DFT results

Compound  Theory  r(B–Br) of the reacting bond in the first reactant [Å]  Mayer's bond order for the reacting boron-bromine bond in the first-listed reactant  q_Hirshfeld(B) in the first reactant [e]  H–O interatomic distance for the bond undergoing reaction in the second reactant [Å]  H–O Mayer bond order in the second reactant (reacting bond)
the gas-phase protolysis BBr3 + H2O2 → BBr2OOH + HBr  ωB97X-D3(BJ)  1.89  1.38  0.09  0.97  0.98